Calculations on a Zn atom (neighbours O at 1.90, 1.97 and 2.06 Å; H at 1.63 Å; nearest metal Zn at 2.83 Å; 1.63 Å from the defect) at an O vacancy holding one H (charge +1; as H on metal; the missing O was bonded to 1 Ga and 2 Zn; nearest metals Zn at 1.7 Å, Zn at 1.9 Å, Ga at 2.4 Å, Zn at 2.8 Å and Zn at 2.8 Å) in amorphous Ga-Zn oxide (Ga:Zn = 1:5) with HSE06 ΔSCF on r²SCAN geometries (remark: not checked against measurements; a learned potential made the glass; without the cell's charged background, about 0.2 eV higher per unit of positive charge) yield a Zn 2p core-level shift (CLS) from the mean Zn binding energy in the pristine film of 0.48 eV.